Calculated properties

the reaction NH2NH* → NH2* + NH* on Ir(100) / rev-vdW-DF2 (remark: this method missed its lab check) / intrinsic activation energy of the surface step, from the adsorbed reactant: 0.36 eV